| crystal | space group | case | functional | remark | result | experiment |
|---|---|---|---|---|---|---|
| WSiGe | Pmmn | (010) surface, 12.1 Å film | revPBE | - | vacuum work function 4.31 eV | - |
| orthorhombic WTa2Si6 | C222 | (001) facet, 13.1 Å slab | DFT-PBEsol | - | vacuum work function 4.05 eV | - |
| monoclinic CSi3 | P2/m | - | DFT-PBEsol | - | density of states within about 0.4 eV of the Fermi energy 0.161 states/eV per atom | - |
| monoclinic Mo2WTaS5Se3 | Pm | - | PBE+D3(BJ) | doubtful | density of states within about 0.4 eV of the Fermi energy 0.252 states/eV per atom | - |
| ZrHf2Se3Te3 | - | Te-site As (site 1 of 3) in a sheet, As doping level: 11.1% | DFT-PBEsol | - | distance between the outermost atomic planes 3.692 Å; average distance from the impurity site to the 3 nearest atoms 2.616 Å; per-atom area change ΔA/A_0 -0.357 % | - |
| tetragonal RuMoSr2O6 | I4/m | (100) facet, 5.6 Å slab | DFT-PBE | - | mean NN distance 1.973 Å; film thickness (nucleus to nucleus) 5.323 Å; shortest interatomic distance d_min 1.767 Å | - |
| trigonal AlGaInAs3 | P3m1 | (11-20) facet, 6.2 Å slab | DFT-PBEsol | - | EA 4.83 eV | - |
| NiO | R-3m | Bi substituting for Ni, under -3% of biaxial strain in the (0001) plane, 1 in 14 | revPBE | doubtful: the moment doesn't fit the electron count, so bands are partly filled on this k-mesh | total spin magnetic moment of the cell 2.04 μ_B; maximum spin magnetic moment on a single atom 1.304 μ_B | - |
| NiGe | - | (001)-oriented film, ≈9-Å-thick layer | WC | doubtful | density of states within about 0.2 eV of the Fermi energy 0.507 states/eV per atom | - |
| In2SeS | P-3m1 | - | MACE-MPA-0+D3(BJ) (machine-learned potential) | without LO-TO splitting | top zone-centre optical mode 275 1/cm | - |
| Sc5InN6 | P2/m | neutral N vacancy (site 3 of 4), 24-atom cell, from the pure elements | PET-OMat-S (machine-learned potential) | - | formation enthalpy 3.91 eV | - |
| BiSbI6 | P312 | - | r2SCAN+D3(BJ) | - | formation energy -0.72 eV atom⁻¹ | - |
| Sr2ZnTeO6 | Fm-3m | - | DFT-PBE | - | bulk modulus 114 GPa | - |
| hexagonal InMo3Te3 | P6_3/m | In-site Pb, 1 of 4 replaced | DFT-PBEsol | - | lattice parameter along the a axis 9.282 Å; lattice parameter c 4.553 Å; average distance from the impurity site to the 9 nearest atoms 3.451 Å; per-atom volume change ΔV/V_0 -1.058 % | - |
| rhombohedral HgMgS2 | R3m | (11-20) facet, 8.1 Å slab | DFT (LDA) | - | calculated E_g (direct) 1.678 eV | - |
| In5GaSe5S | Cm | - | DFT (LDA) | doubtful: it includes the strain energy of another functional's geometry | formation energy -0.52 eV atom⁻¹ | - |
| Ga3AlP4 | P-4m2 | Sb substituting for P (next to 4 Ga), 1 in 16 | BLYP | doubtful: it includes the strain energy of another functional's geometry | substitution energy E_sub 1.01 eV | - |
| monoclinic MoTiN2O2 | C2/m | (001) facet, 18.9 Å slab | optB88-vdW | - | EA 5.20 eV | - |
| wulfenite (MoPbO4) | I4_1/a | - | DFT-PBE | - | density ρ 6.525 g/cc; mean NN distance 1.932 Å; lattice parameter along the a axis 5.509 Å; lattice parameter c 12.31 Å; average bond length from Mo to its 4 closest atoms 1.786 Å | density = 6950 kg/m³ (scheelite, 298 K), a = 5.435, c = 12.11 Å (wulfenite) |
| PtSeS | - | nanosheet | DFT-PBEsol | - | mean NN distance 2.414 Å; distance between the outermost atomic planes 2.751 Å; lattice parameter along the a axis 3.608 Å; lattice parameter b 6.253 Å; average bond length from S to its 3 closest atoms 2.381 Å; average bond length from Se to its 3 closest atoms 2.497 Å | - |
| ZnSiN2 | R3m | S substituting for N (next to 1 Si), 1 in 14 | DFT-PBE | doubtful | substitution energy E_sub 2.02 eV | - |
| monoclinic SnNbSe2S2 | P2/m | - | DFT (LDA) | doubtful: it includes the strain energy of another functional's geometry | formation energy -0.66 eV atom⁻¹ | - |
| orthorhombic TiWGe2 | Pmm2 | Ge-site Ga (next to 6 Ge, 2 Ti and 4 W), Ga doping level: 25% | DFT-r2SCAN | - | lattice parameter along the a axis 3.087 Å; lattice parameter b 4.172 Å; lattice parameter c 4.856 Å; average distance from the impurity site to the 12 nearest atoms 2.822 Å; per-atom volume change ΔV/V_0 -0.214 % | - |
| monoclinic BiSb3Se4Te2 | Pm | nanosheet, 1L | DFT-r2SCAN | - | CBM effective mass 0.12 m_0 | - |